Simulation summary

SiSn (P6₃mc), -1% strain applied along the [1-100] axis by DFT (PBEsol) -> energy relative to the unstrained cell 0.884 meV/atom, uniaxial stress, positive in tension -1.049 GPa
SnSi₁₁ (C222), biaxial ε∥ = -1.6%, (001) plane by GFN1-xTB (tight binding) -> density of states within about 0.4 eV of the Fermi level 0.502 states/eV per atom, energy relative to the unstrained cell 7.281 meV/atom, mean in-plane stress, positive in tension -4.259 GPa